First-principles data

Within r2SCAN+rVV10, the reaction Ru(dmbd)(CO)3 → C9H9O3Ru* + H* (by C-H scission; Ru(dmbd)(CO)3 = tricarbonyl(2,3-dimethylbutadiene)ruthenium) at a full inhibitor layer of (dimethylamino)trimethylsilane (bound by SiMe3(NMe2) → SiC5H14N* + ½ H2; 1.9 per nm²) on bare Ru(0001) (1.57 nm² cell) (remark: not checked against measurements; the inhibitors move aside, over an unknown barrier) is found to have an energy of the transition state with respect to the separated reactants of 0.60 eV, an energy barrier with respect to the adsorbed state of 1.16 eV, a transition-state energy difference between the inhibited and uninhibited surfaces (inhibited − uninhibited, each at its best site) of 4.46 eV and a reaction energy to the adsorbed products, relative to the separated reactants of -0.30 eV. The etch step (*O)SiCl3 + HCl(g) + H2O(g) → *OH + H2O(g) + SiCl4(g) (HCl breaking the last Si-O back bond, with H2O as the proton's relay; once the site has reacted with 1 HCl) on α-quartz SiO2(0001) with 9.7 geminal silanols per nm² (1.44 nm² cell) was studied in rev-vdW-DF2//r2SCAN+rVV10 (remark: r2SCAN+rVV10 missed its lab check on barriers), where its energy of the transition state with respect to the infinitely separated reactants equals 0.24 eV, its reverse barrier height (from an intermediate state) equals 1.68 eV and its ΔE_overall (maximum of later-state minus earlier-state energy, incl. desorption) equals 1.36 eV.